Relaxed structures from a DFT study of these cases:
- an O vacancy with added 2 H near the interface of Al2O3 on 4H-SiC(0001)
- an O vacancy near the interface of Al2O3 on 4H-SiC(0001)

They can include metastable forms and reference structures, such as a clean host or a free molecule. Learned potentials proposed many of the starting structures, and made any amorphous part.

A periodic cell (Al50C75H6O80Si75), relaxed in r2SCAN:
286
Lattice="11.0974 0 0 -0.4268 11.0892 0 0.2194 0.2714 24.2736" pbc="T T T"
C 8.174 0.792 0.117
C 10.323 3.074 0.221
C 7.311 3.742 0.208
C 4.279 4.434 0.169
C 6.48 6.653 0.219
C 0.434 8.203 0.199
C 5.58 9.624 0.176
C 0.054 0.086 0.288
C 5.171 1.514 0.309
C 3.427 7.508 0.277
C 8.672 8.909 0.257
C 2.585 10.471 0.282
C 2.209 2.331 0.371
C 1.289 5.232 0.372
C 9.456 5.976 0.419
Si 6.48 0.262 0.802
Si 8.602 2.517 0.79
Si 5.605 3.268 0.84
Si 4.737 6.186 0.766
Si 6.887 8.398 0.79
Si 0.456 1.836 0.881
Si 7.727 5.448 0.899
Si 1.7 7.014 0.864
Si 3.92 9.205 0.903
Si 0.87 9.894 0.88
Si 8.996 10.679 0.853
Si 3.489 1.069 0.979
Si 2.635 4.052 0.997
Si 10.702 4.739 1.048
Si 9.91 7.697 0.984
C 6.468 0.301 2.72
C 8.598 2.526 2.72
C 5.602 3.273 2.745
C 4.736 6.231 2.704
C 6.904 8.444 2.711
C 9.022 10.671 2.75
C 3.474 1.063 2.822
C 0.492 1.807 2.773
C 2.619 4.03 2.841
C 7.73 5.478 2.783
C 1.75 6.975 2.769
C 9.88 7.712 2.836
C 3.89 9.21 2.775
C 0.915 9.93 2.771
C 10.717 4.747 2.875
Si 1.758 0.564 3.417
Si 9.869 1.308 3.388
Si 6.891 2.033 3.364
Si 3.914 2.794 3.434
Si 8.995 4.243 3.425
Si 6.018 5.001 3.387
Si 3.046 5.767 3.411
Si 8.158 7.213 3.407
Si 5.185 7.956 3.361
Si 2.188 8.699 3.412
Si 10.301 9.447 3.416
Si 7.315 10.17 3.378
Si 4.345 10.917 3.416
Si 0.91 3.518 3.454
Si 0.059 6.486 3.456
C 1.766 0.569 5.305
C 9.873 1.314 5.283
C 6.884 2.042 5.271
C 3.905 2.789 5.316
C 0.914 3.525 5.325
C 9.009 4.264 5.305
C 6.023 5.008 5.285
C 3.047 5.76 5.301
C 0.059 6.489 5.328
C 8.159 7.231 5.301
C 5.179 7.967 5.273
C 2.196 8.705 5.306
C 10.308 9.452 5.3
C 7.312 10.179 5.279
C 4.332 10.921 5.303
Si 6.462 0.321 5.929
Si 3.478 1.06 5.938
Si 0.482 1.798 5.927
Si 8.585 2.541 5.914
Si 5.617 3.279 5.925
Si 2.625 4.03 5.928
Si 10.722 4.76 5.935
Si 7.732 5.505 5.921
Si 4.756 6.247 5.92
Si 1.766 6.984 5.941
Si 9.871 7.728 5.93
Si 6.878 8.465 5.929
Si 3.905 9.2 5.939
Si 0.918 9.934 5.936
Si 9.019 10.677 5.914
C 6.457 0.327 7.818
C 3.478 1.068 7.826
C 0.488 1.802 7.803
C 8.586 2.553 7.79
C 5.623 3.286 7.815
C 2.627 4.035 7.805
C 10.726 4.766 7.812
C 7.744 5.52 7.801
C 4.759 6.252 7.803
C 1.762 6.982 7.821
C 9.875 7.736 7.809
C 6.872 8.475 7.821
C 3.901 9.209 7.843
C 0.924 9.933 7.825
C 9.022 10.68 7.79
Si 8.165 0.823 8.428
Si 2.198 2.312 8.428
Si 10.295 3.033 8.417
Si 7.33 3.805 8.44
Si 4.341 4.524 8.427
Si 1.337 5.254 8.442
Si 9.45 6.015 8.443
Si 3.471 7.472 8.445
Si 8.582 8.961 8.441
Si 10.734 11.161 8.431
Si 5.192 1.558 8.476
Si 6.467 6.745 8.454
Si 0.483 8.213 8.461
Si 5.608 9.712 8.52
Si 2.62 10.444 8.482
C 8.19 0.837 10.277
C 2.198 2.338 10.316
C 10.295 3.036 10.293
C 7.352 3.831 10.347
C 4.348 4.527 10.315
C 1.332 5.242 10.341
C 9.469 6.035 10.319
C 6.475 6.744 10.34
C 3.45 7.455 10.325
C 8.578 8.971 10.322
C 10.751 11.153 10.318
C 5.188 1.593 10.369
C 0.49 8.21 10.372
C 5.594 9.719 10.447
C 2.623 10.465 10.427
Si 0.487 1.811 10.871
Si 8.593 2.536 10.867
Si 5.654 3.318 10.893
Si 2.642 4.062 10.923
Si 10.705 4.758 10.937
Si 4.771 6.254 10.932
Si 9.011 10.701 10.873
Si 3.488 1.147 10.968
Si 7.791 5.573 11.02
Si 1.747 6.941 10.957
Si 9.856 7.757 10.964
Si 6.868 8.469 11.012
Si 3.882 9.157 10.975
Si 0.915 9.932 10.987
Si 6.52 0.415 11.214
H 0.522 1.762 12.351
H 4.741 6.222 12.421
H 4.433 11.184 12.432
O 8.523 2.52 12.544
O 10.608 4.67 12.526
O 9.082 10.738 12.519
O 3.363 1.666 12.634
O 5.696 3.338 12.573
O 2.834 4.183 12.603
O 1.744 6.845 12.63
O 9.724 7.915 12.627
O 6.873 8.316 12.623
O 3.679 8.838 12.628
O 7.984 5.731 12.656
O 0.913 9.768 12.656
H 2.608 1.458 13.282
Al 4.184 3.147 13.523
Al 9.387 4.059 13.637
Al 8.064 7.4 13.557
Al 4.274 10.199 13.597
Al 9.541 1.033 13.733
Al 6.943 2.364 13.678
Al 1.993 8.384 13.66
Al 10.037 9.435 13.687
Al 2.504 5.427 13.916
O 10.336 2.578 14.142
O 7.922 0.989 14.544
O 10.341 11.057 14.493
O 5.18 2.029 14.596
O 7.766 3.743 14.583
O 8.615 8.886 14.625
O 2.768 9.95 14.623
O 1.928 1.446 14.719
O 3.958 4.474 14.749
O 2.822 7.037 14.742
O 0.459 8.82 14.789
Al 0.975 10.794 14.814
Al 0.717 2.696 15.037
O 1.288 4.455 14.967
O 9.786 5.191 15.039
O 5.237 10.255 15.127
O 7.617 6.779 15.248
Al 7.982 5.102 15.71
Al 6.703 11.144 15.763
Al 0.154 5.423 15.972
Al 4.727 1.412 16.175
Al 8.122 8.348 16.237
Al 3.856 9.538 16.153
Al 4.45 4.401 16.436
Al 2.814 7.118 16.5
O 10.998 2.349 16.634
O 0.945 6.862 16.595
Al 0.351 8.584 16.642
O 0.582 10.611 16.622
O 6.229 4.348 16.768
O 4.534 7.931 16.838
O 6.379 1.344 16.852
O 2.321 8.835 16.9
O 7.377 10 16.91
O 3.491 11.109 16.953
O 4.008 2.765 17.098
O 9.684 8.426 17.156
O 8.9 5.03 17.313
O 3.239 5.51 17.287
Al 0.236 0.887 17.543
O 0.357 4.67 17.64
Al 6.854 2.905 17.675
Al 10.047 3.534 17.744
O 7.286 7.415 17.724
Al 1.937 10.434 17.831
O 8.538 2.574 18.047
Al 5.628 7.737 18.226
O 1.857 1.073 18.337
Al 1.878 5.136 18.436
Al 8.648 6.443 18.356
O 9.664 11.195 18.546
Al 3.277 2.098 18.568
O 0.567 9.029 18.623
Al 7.115 10.289 18.685
O 5.53 9.458 18.87
Al 9.889 9.049 18.994
O 10.621 2.605 19.24
O 2.379 3.528 19.213
O 6.167 3.43 19.344
O 2.697 9.993 19.331
Al 9.15 1.435 19.393
O 9.818 7.212 19.42
O 7.363 0.793 19.539
O 4.602 1.171 19.455
O 5.354 6.431 19.524
O 8.174 9.276 19.618
O 1.695 6.421 19.68
Al 4.308 10.453 19.673
O 8.133 5.48 19.762
Al 1.784 8.408 19.826
Al 6.473 5.086 19.942
Al 1.001 2.825 20.121
Al 5.917 2.03 20.451
O 3.385 8.125 20.597
Al 9.433 6.268 20.924
O 10.202 9.681 20.941
O 1.52 1.348 21.024
Al 4.424 6.884 21.07
O 9.616 1.138 21.192
O 0.678 4.174 21.186
Al 1.508 5.807 21.431
Al 8.512 9.172 21.416
O 4.517 10.321 21.431
Al 11.156 0.243 21.484
O 1.369 9.089 21.51
O 4.425 2.543 21.592
O 3.422 5.461 21.598
O 11.026 6.84 21.729
O 8.286 7.38 21.713
O 7.208 2.328 21.783
O 6.444 5.131 21.78
O 5.735 7.873 21.846
O 9.253 4.68 22.013
Al 3.025 9.331 22.041
O 7.268 10.353 21.965
Al 2.98 1.436 22.122
Al 8.264 0.934 22.382
Al 7.66 3.946 22.519
Al -0.002 8.516 22.525
Al 5.754 9.592 22.49
Al 3.947 4.058 22.614
Al 6.884 6.774 22.569
Al 10.847 4.199 22.738
O 2.758 10.958 23.027
O 0.393 0.364 23.134
O 3.529 8.039 23.118
O 9.367 9.148 23.113
O 2.606 2.818 23.166
O 1.232 5.257 23.216
H 5.366 1.776 23.489
H 9.727 6.297 23.605

A periodic cell (Al50C75H6O80Si75), relaxed in r2SCAN:
286
Lattice="11.0974 0 0 -0.4268 11.0892 0 0.2194 0.2714 24.2736" pbc="T T T"
C 8.17 0.773 0.124
C 10.323 3.048 0.201
C 7.313 3.727 0.204
C 4.277 4.415 0.169
C 6.477 6.635 0.224
C 0.431 8.178 0.21
C 5.579 9.606 0.18
C 0.049 0.061 0.3
C 5.17 1.493 0.309
C 3.424 7.488 0.266
C 8.672 8.888 0.26
C 2.581 10.45 0.28
C 2.209 2.309 0.372
C 1.287 5.204 0.354
C 9.453 5.955 0.414
Si 6.478 0.242 0.8
Si 8.603 2.498 0.78
Si 5.605 3.248 0.829
Si 4.734 6.166 0.758
Si 6.884 8.378 0.787
Si 0.454 1.814 0.876
Si 7.726 5.428 0.894
Si 1.699 6.986 0.852
Si 3.916 9.182 0.893
Si 0.868 9.87 0.881
Si 8.991 10.659 0.854
Si 3.487 1.047 0.975
Si 2.633 4.03 0.991
Si 10.699 4.712 1.026
Si 9.907 7.671 0.984
C 6.465 0.277 2.72
C 8.598 2.503 2.715
C 5.601 3.25 2.739
C 4.732 6.206 2.699
C 6.902 8.419 2.708
C 3.471 1.037 2.819
C 0.49 1.783 2.77
C 2.616 4.005 2.837
C 7.73 5.454 2.78
C 1.748 6.944 2.763
C 9.877 7.683 2.836
C 3.887 9.182 2.768
C 0.913 9.902 2.771
C 9.018 10.646 2.751
C 10.717 4.72 2.862
Si 1.754 0.538 3.408
Si 9.867 1.284 3.381
Si 6.89 2.009 3.353
Si 3.912 2.77 3.422
Si 0.908 3.492 3.447
Si 8.996 4.219 3.416
Si 6.016 4.977 3.376
Si 3.045 5.739 3.405
Si 0.058 6.456 3.447
Si 8.156 7.186 3.4
Si 5.183 7.928 3.351
Si 2.185 8.669 3.402
Si 10.298 9.419 3.407
Si 7.312 10.142 3.37
Si 4.341 10.889 3.404
C 1.761 0.54 5.297
C 9.872 1.287 5.28
C 6.884 2.015 5.264
C 3.904 2.762 5.306
C 0.913 3.496 5.323
C 9.009 4.237 5.3
C 6.022 4.982 5.276
C 3.046 5.727 5.3
C 0.058 6.457 5.324
C 8.157 7.199 5.295
C 5.178 7.934 5.265
C 2.192 8.671 5.297
C 10.303 9.42 5.291
C 7.31 10.146 5.271
C 4.327 10.89 5.292
Si 6.461 0.288 5.902
Si 3.471 1.033 5.914
Si 0.482 1.77 5.924
Si 8.585 2.516 5.902
Si 5.616 3.257 5.906
Si 2.623 3.997 5.925
Si 10.721 4.729 5.933
Si 7.73 5.475 5.913
Si 4.754 6.215 5.915
Si 1.765 6.949 5.934
Si 9.868 7.696 5.919
Si 6.876 8.43 5.916
Si 3.902 9.164 5.917
Si 0.912 9.902 5.92
Si 9.019 10.646 5.897
C 6.457 0.289 7.793
C 3.472 1.036 7.798
C 0.488 1.771 7.808
C 8.586 2.526 7.782
C 5.62 3.264 7.794
C 2.625 3.994 7.81
C 10.724 4.732 7.815
C 7.742 5.485 7.796
C 4.757 6.216 7.805
C 1.763 6.942 7.817
C 9.869 7.702 7.798
C 6.871 8.435 7.813
C 3.895 9.167 7.82
C 0.915 9.896 7.805
C 9.022 10.647 7.773
Si 8.174 0.795 8.382
Si 5.186 1.537 8.406
Si 2.2 2.27 8.435
Si 10.293 3 8.425
Si 7.324 3.774 8.437
Si 4.335 4.49 8.43
Si 1.338 5.215 8.445
Si 9.446 5.983 8.437
Si 3.468 7.435 8.444
Si 0.479 8.171 8.445
Si 8.582 8.93 8.431
Si 2.612 10.407 8.442
Si 10.731 11.128 8.418
Si 6.466 6.704 8.454
Si 5.595 9.66 8.472
C 8.182 0.806 10.237
C 5.188 1.557 10.284
C 2.21 2.273 10.348
C 10.285 2.993 10.311
C 4.337 4.483 10.328
C 1.339 5.192 10.345
C 9.464 6.003 10.31
C 6.472 6.703 10.344
C 3.451 7.418 10.336
C 0.485 8.159 10.344
C 8.572 8.944 10.312
C 2.599 10.421 10.349
C 10.733 11.119 10.301
C 7.335 3.799 10.352
C 5.568 9.667 10.426
Si 6.494 0.348 10.88
Si 3.502 1.058 10.933
Si 0.483 1.761 10.897
Si 8.569 2.512 10.886
Si 5.638 3.273 10.904
Si 2.635 3.995 10.945
Si 10.705 4.73 10.934
Si 4.768 6.213 10.943
Si 9.005 10.669 10.879
Si 7.799 5.538 11.031
Si 1.743 6.898 10.961
Si 9.856 7.726 10.962
Si 6.876 8.423 11.01
Si 3.819 9.131 10.961
Si 0.887 9.884 10.953
H 6.673 0.643 12.308
H 0.508 1.711 12.373
H 4.727 6.191 12.433
O 8.425 2.463 12.549
O 10.623 4.691 12.519
O 9.04 10.773 12.516
O 3.651 1.125 12.618
O 5.635 3.21 12.577
O 2.787 4.004 12.628
O 1.766 6.811 12.627
O 9.739 7.91 12.617
O 6.919 8.264 12.603
O 3.415 9.103 12.587
O 0.797 9.703 12.602
O 8.04 5.68 12.669
H 5.366 10.506 13.252
Al 3.855 10.675 13.448
Al 4.071 2.967 13.576
Al 8.127 7.441 13.576
Al 9.517 1.105 13.721
Al 9.367 4.207 13.651
Al 1.923 8.416 13.66
Al 10.129 9.489 13.671
Al 6.917 2.49 13.822
Al 2.512 5.419 13.938
O 10.286 2.675 14.127
O 10.401 11.162 14.426
O 7.892 1.048 14.563
O 5.213 2.061 14.649
O 7.765 3.845 14.615
O 8.692 8.932 14.62
O 3.937 4.447 14.717
O 2.803 7.089 14.735
O 2.674 10.168 14.708
O 0.445 8.837 14.798
O 1.958 1.662 14.892
Al 0.996 11.05 14.947
O 1.244 4.553 14.977
O 9.767 5.328 15.032
Al 0.66 2.811 15.062
O 7.596 6.864 15.242
O 5.079 10.692 15.619
Al 7.945 5.203 15.756
Al 7.154 0.189 15.886
Al 0.127 5.514 16.002
Al 4.83 1.31 16.227
Al 8.131 8.428 16.231
Al 3.758 9.718 16.268
Al 4.45 4.411 16.41
Al 2.809 7.197 16.498
O 10.88 2.424 16.633
O 0.943 6.93 16.627
Al 0.329 8.639 16.628
O 0.484 10.707 16.684
O 6.247 4.475 16.775
O 4.47 8.048 16.873
O 2.254 8.93 16.924
O 7.44 10.071 16.934
O 6.471 1.506 16.957
O 4.098 2.777 17.072
O 3.708 0.202 17.174
O 3.249 5.554 17.248
O 9.675 8.446 17.186
O 8.925 5.132 17.313
Al 11.223 1.001 17.611
Al 6.844 3.054 17.738
O 0.368 4.717 17.652
O 7.265 7.48 17.713
Al 10.035 3.619 17.792
Al 1.781 10.476 17.968
O 8.513 2.735 18.189
Al 5.607 7.808 18.224
Al 3.293 2.008 18.442
Al 1.923 5.132 18.422
Al 8.645 6.54 18.361
O 1.71 1.147 18.477
O 9.554 11.244 18.569
O 0.545 9.099 18.668
Al 7.14 10.346 18.716
O 5.53 9.531 18.87
Al 9.869 9.09 19.03
O 2.442 3.515 19.142
O 10.648 2.598 19.223
Al 9.115 1.514 19.45
O 6.135 3.501 19.386
O 9.828 7.258 19.448
O 2.65 10.037 19.419
O 4.599 1.194 19.488
O 5.353 6.487 19.529
O 7.358 0.835 19.599
O 8.148 9.275 19.645
O 1.707 6.423 19.675
Al 4.287 10.486 19.687
O 8.126 5.541 19.75
Al 1.769 8.403 19.849
Al 1.085 2.76 20.037
Al 6.468 5.15 19.957
Al 5.908 2.061 20.455
O 3.39 8.143 20.587
Al 9.435 6.274 20.925
O 10.188 9.72 20.941
O 1.525 1.337 21.07
O 0.73 4.119 21.146
Al 4.42 6.904 21.079
O 9.62 1.193 21.23
Al 1.512 5.774 21.409
Al 8.514 9.176 21.432
O 4.515 10.329 21.447
Al 11.149 0.27 21.503
O 1.357 9.048 21.536
O 4.435 2.55 21.621
O 3.431 5.466 21.599
O 11.031 6.813 21.734
O 8.295 7.381 21.733
O 7.203 2.345 21.799
O 6.46 5.154 21.791
O 5.739 7.885 21.858
O 9.273 4.659 21.988
Al 3.019 9.331 22.032
O 7.276 10.36 21.987
Al 2.999 1.431 22.12
Al 8.253 0.948 22.388
Al 7.671 3.955 22.511
Al 0 8.484 22.546
Al 5.756 9.601 22.489
Al 3.939 4.054 22.611
Al 6.886 6.784 22.576
Al 10.873 4.137 22.688
O 2.748 10.947 23.032
O 3.522 8.027 23.108
O 9.376 9.13 23.121
O 0.378 0.32 23.153
O 2.606 2.804 23.174
O 1.238 5.216 23.198
H 5.366 1.755 23.488
H 9.726 6.266 23.6

A periodic cell (Al50C75H6O80Si75), relaxed in r2SCAN:
286
Lattice="11.0974 0 0 -0.4268 11.0892 0 0.2194 0.2714 24.2736" pbc="T T T"
C 8.19 0.763 0.143
C 10.345 3.08 0.221
C 7.32 3.707 0.238
C 4.29 4.415 0.163
C 6.495 6.634 0.196
C 0.469 8.193 0.166
C 5.608 9.585 0.235
C 0.044 0.095 0.302
C 5.188 1.472 0.295
C 2.234 2.293 0.346
C 3.479 7.497 0.285
C 8.694 8.89 0.275
C 2.65 10.327 0.253
C 1.313 5.223 0.395
C 9.474 5.957 0.432
Si 6.5 0.228 0.798
Si 8.626 2.488 0.787
Si 5.605 3.223 0.824
Si 4.757 6.163 0.752
Si 1.74 7.002 0.846
Si 6.908 8.374 0.798
Si 0.934 9.896 0.827
Si 3.487 0.941 0.868
Si 0.474 1.829 0.871
Si 7.739 5.421 0.883
Si 9.014 10.659 0.886
Si 2.653 4.011 0.987
Si 9.941 7.68 0.966
Si 3.933 9.185 0.959
Si 10.722 4.721 1.058
C 6.476 0.266 2.736
C 8.616 2.491 2.734
C 5.608 3.232 2.745
C 4.753 6.19 2.709
C 6.922 8.398 2.732
C 3.479 1.015 2.777
C 0.504 1.781 2.782
C 2.629 3.991 2.844
C 7.742 5.442 2.785
C 1.771 6.947 2.771
C 9.903 7.677 2.836
C 3.919 9.159 2.833
C 0.908 9.9 2.761
C 9.021 10.632 2.786
C 10.732 4.717 2.893
Si 1.771 0.526 3.389
Si 9.883 1.272 3.389
Si 6.902 1.995 3.351
Si 3.917 2.736 3.401
Si 9.008 4.206 3.421
Si 6.028 4.959 3.374
Si 3.062 5.728 3.4
Si 0.08 6.454 3.449
Si 8.18 7.171 3.396
Si 5.203 7.908 3.368
Si 2.196 8.673 3.401
Si 10.313 9.412 3.407
Si 7.319 10.127 3.379
Si 4.346 10.883 3.401
Si 0.923 3.481 3.454
C 1.77 0.524 5.305
C 9.883 1.271 5.304
C 6.895 2.001 5.277
C 3.911 2.741 5.31
C 0.923 3.479 5.343
C 9.019 4.218 5.32
C 6.033 4.963 5.29
C 3.057 5.71 5.312
C 0.073 6.442 5.339
C 8.176 7.176 5.303
C 5.194 7.909 5.289
C 2.195 8.657 5.31
C 10.31 9.404 5.31
C 7.317 10.127 5.292
C 4.334 10.88 5.306
Si 6.468 0.275 5.897
Si 3.478 1.017 5.915
Si 0.494 1.751 5.93
Si 8.593 2.495 5.912
Si 5.622 3.237 5.904
Si 2.634 3.977 5.926
Si 10.732 4.714 5.938
Si 7.741 5.455 5.916
Si 4.765 6.195 5.92
Si 1.778 6.935 5.937
Si 9.881 7.678 5.922
Si 6.894 8.403 5.912
Si 3.909 9.147 5.906
Si 0.919 9.887 5.922
Si 9.026 10.63 5.905
C 6.461 0.27 7.799
C 3.476 1.016 7.821
C 0.494 1.748 7.838
C 8.588 2.498 7.815
C 5.623 3.242 7.813
C 2.63 3.969 7.832
C 10.73 4.711 7.837
C 7.749 5.46 7.816
C 4.763 6.193 7.826
C 1.773 6.922 7.836
C 9.878 7.678 7.814
C 6.89 8.401 7.813
C 3.901 9.144 7.819
C 0.921 9.875 7.825
C 9.025 10.628 7.805
Si 8.165 0.766 8.401
Si 5.189 1.513 8.407
Si 10.295 2.98 8.437
Si 7.326 3.752 8.447
Si 4.337 4.469 8.437
Si 9.452 5.963 8.448
Si 8.592 8.903 8.435
Si 5.612 9.627 8.426
Si 2.622 10.38 8.445
Si 10.738 11.101 8.435
Si 2.205 2.245 8.453
Si 1.346 5.197 8.454
Si 6.473 6.678 8.459
Si 3.478 7.419 8.452
Si 0.485 8.147 8.452
C 8.152 0.765 10.3
C 5.191 1.524 10.307
C 10.275 2.968 10.34
C 4.331 4.46 10.343
C 9.465 5.982 10.335
C 8.581 8.914 10.327
C 5.601 9.618 10.34
C 10.738 11.082 10.339
C 2.211 2.241 10.403
C 7.329 3.773 10.388
C 1.345 5.177 10.367
C 6.478 6.672 10.367
C 3.466 7.414 10.366
C 0.486 8.13 10.361
C 2.618 10.386 10.366
Si 6.447 0.259 10.845
Si 0.469 1.731 10.897
Si 8.553 2.482 10.899
Si 5.623 3.253 10.907
Si 10.71 4.716 10.946
Si 3.897 9.135 10.942
Si 9.004 10.629 10.894
Si 3.51 1.012 10.953
Si 2.631 3.979 10.962
Si 4.769 6.191 10.959
Si 1.758 6.892 10.972
Si 9.859 7.705 10.989
Si 6.885 8.394 10.995
Si 0.915 9.838 10.968
Si 7.804 5.516 11.05
H 6.342 0.26 12.39
H 0.412 1.676 12.391
O 10.633 4.697 12.536
H 4.728 6.154 12.453
O 9.006 10.769 12.546
O 8.393 2.362 12.58
O 5.589 3.194 12.594
O 1.806 6.835 12.647
O 6.903 8.301 12.604
O 3.84 9.234 12.588
O 0.879 9.624 12.616
O 3.742 1.062 12.65
O 2.771 4.002 12.651
O 8.042 5.659 12.703
O 9.71 7.913 12.652
Al 3.976 10.692 13.549
Al 9.732 1.182 13.581
Al 3.96 2.928 13.623
Al 8.082 7.469 13.616
Al 9.381 4.316 13.694
Al 1.831 8.399 13.749
H 7.296 11.241 13.728
Al 6.857 2.607 13.775
Al 10.119 9.436 13.756
Al 2.543 5.46 13.945
O 10.304 2.739 14.167
O 10.523 11.182 14.336
O 7.848 0.824 14.437
O 7.786 3.819 14.631
O 2.608 10.126 14.588
O 5.172 2.032 14.653
O 2.829 7.126 14.745
O 8.62 8.968 14.664
O 2.077 1.802 14.787
O 3.918 4.429 14.757
O 0.355 8.683 14.821
Al 1.104 11.176 14.898
O 1.243 4.643 14.963
O 5.118 10.444 15.011
Al 0.717 2.912 15.079
O 9.747 5.393 15.07
O 7.538 6.864 15.262
Al 7.838 5.2 15.805
Al 6.57 11.149 15.861
Al 0.123 5.599 16
Al 3.835 9.627 16.099
Al 4.69 1.498 16.283
Al 8.077 8.412 16.318
Al 4.425 4.468 16.464
Al 2.873 7.233 16.518
O 11.019 2.461 16.631
O 0.6 10.743 16.581
O 6.225 4.388 16.709
O 1.021 6.932 16.7
Al 0.356 8.644 16.677
O 6.372 1.415 16.831
O 4.554 8.08 16.801
O 2.315 8.947 16.838
O 7.337 10.057 16.944
O 3.47 11.17 16.934
O 4.035 2.853 17.201
O 9.679 8.489 17.172
O 8.797 5.127 17.327
O 3.258 5.608 17.26
Al 0.263 1.005 17.553
O 0.274 4.782 17.606
Al 6.854 2.954 17.689
Al 9.959 3.647 17.719
O 7.192 7.532 17.805
O 8.526 2.586 17.892
Al 1.934 10.505 17.868
O 1.88 1.151 18.326
Al 1.815 5.307 18.371
Al 8.523 6.506 18.43
Al 5.395 7.838 18.416
O 10.117 0.248 18.497
O 0.612 9.061 18.577
Al 3.235 2.219 18.684
Al 7.155 10.342 18.774
Al 9.968 8.996 19.04
O 5.563 9.617 18.979
O 2.284 3.693 19.131
O 10.453 2.846 19.256
O 6.2 3.408 19.328
Al 9.178 1.495 19.409
O 9.783 7.216 19.43
O 2.631 10.073 19.397
O 7.389 0.885 19.523
O 4.567 1.182 19.519
O 5.486 6.277 19.492
O 3.761 7.931 19.591
O 1.627 6.514 19.652
Al 1.985 8.378 19.728
O 8.323 9.411 19.677
O 8.184 5.416 19.79
Al 4.237 10.441 19.845
Al 6.536 5.009 20.012
Al 0.834 3.191 20.06
Al 5.945 2.028 20.457
Al 4.406 6.904 20.845
O 1.299 1.803 20.935
Al 9.392 6.246 20.956
O 9.656 1.028 21.134
O 10.445 9.626 21.059
O 0.598 4.48 21.155
Al 0.326 0.315 21.535
O 4.365 2.68 21.497
Al 1.465 6.094 21.467
O 1.751 8.398 21.547
Al 8.569 9.209 21.483
O 3.391 5.614 21.587
O 4.342 10.284 21.613
O 8.225 7.402 21.67
O 5.669 7.825 21.738
O 7.223 2.287 21.803
O 6.464 5.071 21.819
O 10.875 6.832 21.802
Al 2.817 1.601 21.869
O 7.206 10.298 21.992
O 1.796 11.028 21.956
O 9.219 4.667 22.063
Al 8.348 0.866 22.38
Al 6.831 6.765 22.52
Al 0.049 8.482 22.451
Al 7.665 3.896 22.562
Al 3.902 4.149 22.578
Al 5.636 9.488 22.552
Al 2.794 9.704 22.6
Al 10.857 4.295 22.742
O 2.606 2.829 23.148
O 9.376 9.103 23.141
O 11.047 0.529 23.194
O 1.262 5.318 23.233
O 3.709 8.225 23.167
H 5.399 1.733 23.472
H 9.74 6.287 23.619
